Computed values

With rev-vdW-DF2, we obtain for Al(N,N'-diisopropylacetamidinato)I2 on Al/Co-terminated CoAl(110) (iPr-amd: N,N'-diisopropylacetamidinate) (remark: an adsorbate has partly split) a longest Al–N bond in the adsorbed species of 1.94 angstrom, a longest C–N bond in the adsorbed species of 1.46 angstrom and a longest Al–I bond in the adsorbed species of 3.10 angstrom.